Calculated properties

Sc<sub>2</sub>RuAu [Fm-3m] | PBEsol | mean atomic volume 17 Å^3/atom
InGa<sub>6</sub>N<sub>4</sub>Sb<sub>3</sub> [Cm] | PBEsol | mean atomic volume 18 Å^3/atom
SiSSe [Ima2] | HSE06+D3 | mean atomic volume 28 Å^3/atom
ScIn<sub>3</sub>S<sub>6</sub> [R32], R32 site ordering, fraction of unlike pairs = 38% | PBEsol | mean atomic volume 22 Å^3/atom
NaSr<sub>2</sub>Ca<sub>2</sub>B<sub>3</sub>N<sub>6</sub> [Fmmm] | PBEsol | mean atomic volume 14 Å^3/atom
In<sub>3</sub>Al<sub>2</sub>B<sub>3</sub>P<sub>8</sub> [P222], biaxial ε<sub>∥</sub> = +2%, (010) plane | PET-OMAD-S+D3(BJ) (machine-learned potential) | mean atomic volume 18 Å^3/atom
Mn<sub>2</sub>CoGe [P4/mmm] | BEEF-vdW | mean atomic volume 12 Å^3/atom
Li<sub>2</sub>Ba<sub>2</sub>BiSb [Imma], biaxial ε<sub>∥</sub> = +2%, (001) plane | PBEsol | mean atomic volume 31 Å^3/atom
CoPt<sub>7</sub> [Fm-3m], biaxial ε<sub>∥</sub> = +1%, (001) plane | r2SCAN | mean atomic volume 15 Å^3/atom
SrSn<sub>2</sub>Se<sub>3</sub> [Immm] | LDA | mean atomic volume 27 Å^3/atom
VPt<sub>2</sub>SSe<sub>5</sub> [P3m1] | r²SCAN+D3(BJ) | mean atomic volume 20 Å^3/atom
Ag<sub>13</sub>In<sub>3</sub> [Amm2] | BEEF-vdW | mean atomic volume 20 Å^3/atom